Task: estimate the rVV10 result for a 2D form of rhombohedral HfZrVS6 [R3] (N = 2 layers).
Answer: cleavage energy 0.4 J/m^2

Task: estimate the DFT (PBEsol) result for monoclinic CoNiCu6Al4 [C2/m].
Answer: average volume per atom 12 Å³ per atom